We ran HSE06 hybrid DFT on Ba3InAs3 (Pnma, #62) and found that its computed direct band gap is 1.07 eV. We ran HSE06 hybrid DFT on Hg11Cd9Te4S16 (P-4, #81) and found that its computed direct band gap is 0.87 eV and its computed E_gap with SO coupling is 0.74 eV. When Al2WO6 (Pbcn, #60) is calculated with r2SCAN meta-GGA, the computed direct band gap is 3.04 eV. When Na2ZrTeO6 (R3, #146) is calculated with HSE06 hybrid DFT, the computed direct band gap is 4.86 eV and the computed E_gap with SO coupling is 4.73 eV. When CaAg2V4O12 (P4/nbm, #125) is calculated with r²SCANh, the computed direct band gap is 2.93 eV, the density is 4.06 g/cm³ and the formation energy with respect to competing phases is -18 meV atom⁻¹. We ran HSE06 hybrid DFT on Mg9Zn2O10(OH)F (R-3m) and found that its computed direct band gap is 4.38 eV. When PtGe2Te2I2Cl2 (P-3m1) is calculated with HSE06 hybrid DFT, the computed direct band gap is 1.30 eV and the computed E_gap with SO coupling is 0.89 eV. We ran HSE06 hybrid DFT on ZnAlSbTe (Pca21) and found that its computed direct band gap is 2.03 eV and its computed E_gap with SO coupling is 1.78 eV. When NbB3O6 (Pm, #6) is calculated with HSE06 hybrid DFT, the computed direct band gap is 2.15 eV. When Hg2AlBr5 (C222_1, #20) is calculated with HSEsol, the computed direct band gap is 3.72 eV, the computed E_gap with SO coupling is 3.62 eV, the density is 4.48 g/cm³ and the formation energy with respect to competing phases is 6 meV atom⁻¹. When Sr3Cu2Mo4O16 (P1, #1) is calculated with r²SCAN+U, the computed direct band gap is 1.33 eV. When GaZrSe3 (P-3m1, #164) is calculated with r²SCAN+rVV10, the computed direct band gap is 0.98 eV.